zinc blende CdS (F-43m), Si_S by DD-RSH-CAM -> nearest-neighbor Si-S distance (charge state +4) 2.18 Å, off-centre displacement of the Si atom at charge +4 2.49 Å, nearest-neighbor Si-S distance (charge state +2) 2.18 Å, off-centre displacement of the Si atom at charge +2 2.64 Å, nearest-neighbor Si-Cd distance (charge state 0) 2.56 Å, off-centre displacement of the Si atom at charge 0 0.07 Å